r2SCAN meta-GGA gives a defect pair of P incorporated on the C sublattice and the C self-interstitial (P_C–C_i) in 4H-SiC (on the quasi-cubic site of C, net spin 0 μB at charge +3 and 1 μB at charge +2, in a metastable form at charge +3) (remark: it has rearranged away from the named sites; the pair isn't bound at some charges; one charge would lose its carrier to a band; such values missed their lab check) a Franck–Condon energy E_FC in final charge state +3, from the ground-state geometry of initial charge state +2 of 0.58 eV and a Franck–Condon energy E_FC in final charge state +2, from the ground-state geometry of initial charge state +3 of 0.70 eV.
HSE06 hybrid DFT predicts that Ge on Ga's site next to Li on Ga's site in wurtzite GaN (P63mc) (net spin 2 μB at charge +1 and 1 μB at charge 0) (remark: from an extrapolated curve; such values missed their lab check) has a Franck–Condon energy E_FC in final charge state +1, from the ground-state geometry of initial charge state 0 of 0.60 eV and a Huang–Rhys factor in charge state +1, starting from the geometry of charge state 0 of 15.
DD-r²SCAN predicts that Ge incorporated on the Zn sublattice (Ge_Zn) in zinc-blende ZnS (No. 216) (net spin 0 μB at charge +2 and 1 μB at charge +1) (remark: such values missed their lab check) has a Franck–Condon energy E_FC in final charge state +2, from the ground-state geometry of initial charge state +1 of 0.85 eV, a Huang–Rhys factor in charge state +2, starting from the geometry of charge state +1 of 23, an effective mode energy in charge state +2, one-dimensional +2/+1 configuration coordinate of 36 meV, a Franck–Condon energy E_FC in final charge state +1, from the ground-state geometry of initial charge state +2 of 0.87 eV, a Huang–Rhys factor in charge state +1, starting from the geometry of charge state +2 of 27 and an effective mode energy in charge state +1, one-dimensional +2/+1 configuration coordinate of 32 meV.
r2SCAN meta-GGA gives As incorporated on the N sublattice (As_N) in Al1 N1 (net spin 2 μB at charge +2 and 1 μB at charge +1) (remark: the spin is unsure; such values missed their lab check) a Franck–Condon energy E_FC in final charge state +2, from the ground-state geometry of initial charge state +1 of 0.54 eV, a Huang–Rhys factor in charge state +2, starting from the geometry of charge state +1 of 11, an effective mode energy in charge state +2, one-dimensional +2/+1 configuration coordinate of 37 meV, a Franck–Condon energy E_FC in final charge state +1, from the ground-state geometry of initial charge state +2 of 0.63 eV, a Huang–Rhys factor in charge state +1, starting from the geometry of charge state +2 of 13 and an effective mode energy in charge state +1, one-dimensional +2/+1 configuration coordinate of 40 meV.